First-principles data

Crystal	Space group	Functional	ΔE_f [eV/atom]
La6In2N	Fm-3m, no. 225	PET-OMat-S (machine-learned potential)	-0.58